Crystal, Case, Method, Remark, Bader charge on Mo in the ground state [e], "Mo Bader charge (core-hole state, incl. hole charge) [e]"
bare Mo(110), "surface Mo atom (bonded to 10 Mo, and to 2 C and W of the adsorbate; 0.1 Å above the adsorbate-free surface's top heavy atom) beside the adsorbed product of the step W(CO)6 → W(CO)5* + CO*, coverage 0.89 per nm²", r2SCAN on r2SCAN+rVV10 geometries, the product may have lower forms, 0.48, -0.01